With DFT (PBE), we obtain for HfSiO4 (space group Cmmm) an average electron effective mass of 0.51 m0. Calculations on ordered InTe₀.₅Se₀.₅ (space group Cm) with r2SCAN+D3(BJ) yield an average electron effective mass of 0.11 m0. With DFT (PBE), we obtain for WTeS (space group C2/m) (remark: doubtful) an average electron effective mass of 0.50 m0. With DFT (PBE), we obtain for Ga2CS (space group R3m) an average electron effective mass of 0.32 m0.